DFT results

Within r²SCAN, RuZr3 in P4/mmm, #123 is found to have a magnetic moment of 0.0 μB/atom.
Within r2SCAN+rVV10, Cu3BaO4 in Cmmm, #65 is found to have a magnetic moment of 0.0 μB/atom.
Within r²SCAN, Rh5V2Ge in Cmmm, #65 (remark: the magnetic order is undecided) is found to have a magnetic moment of 0.0 μB/atom.
Ga16Rh7Ti6 in Fm-3m, #225 was studied in r²SCAN, where its magnetic moment equals 0.0 μB/atom.
Within r2SCAN+rVV10, Hf2Te in P4/nmm, #129 is found to have a magnetic moment of 0.0 μB/atom.
ZnMg3Te4 in Pmm2, #25 was studied in r2SCAN+rVV10, where its magnetic moment equals 0.0 μB/atom.
Within r²SCAN, Be7Al8ReSi8N24 in P1 is found to have a magnetic moment of 0.0 μB/atom.
Within r²SCAN, CuRe2Ti3 in P4/mmm, #123 is found to have a magnetic moment of 0.0 μB/atom.
BiPd6Fe in Fm-3m, #225 was studied in r²SCAN, where its magnetic moment equals 0.0 μB/atom.
TiHf2N2 in R-3m, #166 was studied in r²SCAN, where its magnetic moment equals 0.0 μB/atom.
Within r2SCANh, MnMg16Sr7P16 in Cm, #8 (remark: the magnetic order is undecided) is found to have a magnetic moment of 0.0 μB/atom.
Within r²SCAN, RbCO in I4/mmm, #139 is found to have a magnetic moment of 0.0 μB/atom.
Within HSE06, AgLa4O7 in C2/m, #12 is found to have a magnetic moment of 0.0 μB/atom.
Ca4GeN4 in P21/c, #14 was studied in r²SCAN, where its magnetic moment equals 0.0 μB/atom.
Within r²SCAN, LiGdCu2As2 in P-3m1 (remark: the magnetic order is undecided) is found to have a magnetic moment of 1.2 μB/atom.
Rb2BaNb2O7 in I4/mmm was studied in r2SCAN+rVV10, where its magnetic moment equals 0.0 μB/atom.
GaAgSc in P-6m2, #187 was studied in r²SCAN, where its magnetic moment equals 0.1 μB/atom.
Within r²SCAN, CdNi2Ba in Pmma, #51 (remark: the magnetic order is undecided) is found to have a magnetic moment of 0.1 μB/atom.
Within r²SCAN, Ti2CBi in P63/mmc, #194 is found to have a magnetic moment of 0.0 μB/atom.
Within r²SCAN, Ni4Ca2Ge3P in P4mm, #99 is found to have a magnetic moment of 0.0 μB/atom.
Within r²SCAN, Hf6Sr24O35Se in P1, #1 is found to have a magnetic moment of 0.0 μB/atom.
Within r2SCAN+rVV10, C8F8 in I41/a is found to have a magnetic moment of 0.0 μB/atom.
Within r²SCAN, AlMg4Sc3 in Immm, #71 is found to have a magnetic moment of 0.0 μB/atom.
Ir2ScO6 in P-31m, #162 was studied in r²SCAN, where its magnetic moment equals 0.0 μB/atom.